Calculated properties

KCdMnBr5 (space group #15) by r2SCAN+U+rVV10 -> net moment 0.00 μB per atom
MgCoGe2O6 (space group #2) by r2SCAN+U -> net moment 0.00 μB per atom
HfMn2Pd8 (space group #12) by r²SCAN -> net moment 0.00 μB per atom
Fe2IrI8 (space group #8) by r2SCAN+U+rVV10 -> net moment 0.00 μB per atom
Sr3LaBi4Cu2O12 (space group P1) by r2SCAN+U+rVV10 -> net moment 0.00 μB per atom
cubic NpP2O7 by r²SCAN -> net moment 0.30 μB per atom
ZrCoCuIn (space group #216) by r²SCAN -> net moment 0.00 μB per atom
alluaudite-type NaMn3(HPO4)2(PO4) by r2SCAN+U -> net moment 0.00 μB per atom
YCo9Al2 (space group #127) by r²SCAN -> net moment 1.18 μB per atom
CoAg3Zn4 (space group #123) by r²SCAN -> net moment 0.00 μB per atom
Na2Fe(HPO3)2 (space group Pnma) by r2SCAN+U -> net moment 0.00 μB per atom
Nb2FeRu5B2 (space group #127) by r²SCAN -> net moment 0.00 μB per atom
C12H18Mn3N4O18 (space group #2) by r2SCAN+U+rVV10 -> net moment 0.09 μB per atom
La4Sn2O (space group #11) by r²SCAN -> net moment 0.27 μB per atom
ScVPt6 (space group #123) by r²SCAN -> net moment 0.00 μB per atom
Ti2ON (space group #123) by r²SCAN -> net moment 0.00 μB per atom